amorphous InGaZnO4, O atom (neighbours Ga at 1.87 Å (which has 4 O), Zn at 1.92 Å (3 O), Zn at 2.08 Å (4 O), Zn at 2.19 Å (5 O)), non-defective cell, melt-quench realization 8; r2SCAN ΔSCF (remark: not checked against measurements; a learned potential made the glass); O 1s core-level binding energy shift relative to the O average in the defect-free film 0.36 eV